First-principles data

We ran r2SCAN+rVV10 with dielectric-dependent hybrid r2SCAN band edges on I-42d ZnSnSb2(100) on F-43m InSb(100), fit 2 (remark: not checked against measurements) and found that its valence band step from InSb to ZnSnSb2 is 0.08 eV and its conduction band step from InSb to ZnSnSb2 is 0.34 eV.